Bi2 O6 Sr1 (P3̄1m, #162) by LAK → calculated band gap 1.58 eV [lab value: optical gap 2.0 eV (diffuse reflectance)]
8H-zinc sulfide, at 3 GPa by HSE → calculated smallest direct gap 3.563 eV [lab value: ZnS (8H, P63mc) at ambient pressure: band gap 3.83 eV]
Cu7 Pd1 (Fm3̄m, #225) by r²SCAN → density of states within about 0.2 eV of the Fermi level 0.275 states/eV per atom
Al1 Mo1 Ni2 (P4/mmm, #123), at the lattice parameters of MoRu₂Al by r²SCAN → density of states within about 0.2 eV of the Fermi level 1.054 states/eV per atom, mean Fermi velocity 3.190 10⁵ m/s
ordered Ga₀.₇₅In₀.₂₅P₀.₇₅Sb₀.₂₅ (Amm2, #38) by r²SCAN (remark: without LO-TO splitting) → top optical phonon 350 cm⁻¹
Cd4SSe2Te (R3m), +1% biaxial strain in the (10-10) plane by HISS → calculated smallest direct gap 1.059 eV, energy relative to the unstrained cell 1.422 meV/atom, mean in-plane stress, positive in tension 0.782 GPa
Pd1 Ta2 (I4/mcm, #140) by GGA-PBEsol → elastic constant C33 428.6 GPa, elastic constant C44 80.01 GPa, Drude plasma energy (mean over directions) 3.671 eV, Drude plasma energy (in the basal plane) 3.267 eV, Drude plasma energy (along c) 4.369 eV, resistivity times mean free path, ρλ (mean over directions) 12.00 10⁻¹⁶ Ω m²
Cd4 Hg2 S3 Se3 (P3m1, #156), at the lattice parameters of Hg₂Zn₄S₃Se₃ by GW (G0W0 from r²SCAN) → calculated smallest direct gap 1.110 eV